Calculated properties

compound  case  functional  remark  result
(101) surface of α-cristobalite SiO2 with 4.9 Q³ silanols/nm²  band of the Si-O stretch of O bonded to Ge and Si (mixed with the Ge-O stretch of O bonded to Ge and Si; one mode per cell) at the reacting site after the step Ge-O-H* + HfCl4 → Ge-O-HfCl3* + HCl (earlier: GeCl4 binds at O-H and loses Cl as HCl, then H2O replaces the grafted group's Cl with OH, releasing HCl (three times)), cell area 1.6 nm²  GGA-PBEsol  such values missed their lab check in r2SCAN+rVV10; the product may have lower forms  harmonic wavenumber 995 cm-1
hydroxylated monoclinic HfO2(-111), with 2.3 terminal OH and 2.3 bridging OH per nm²  band of the W-F stretch of F bonded to Hf and W (mixed with the Hf-F stretch of F bonded to Hf and W; skeletal bend at W bonded to five F and two O; one mode per cell) at the reacting site after the step O-H* + WF6 → O-WF5* + HF, 1.3 nm² cell  GGA-PBEsol  not checked against measurements; other bonds also changed, which the equation doesn't show; the product may have lower forms  infrared intensity (per cell, field normal to the surface) 3.0 km/mol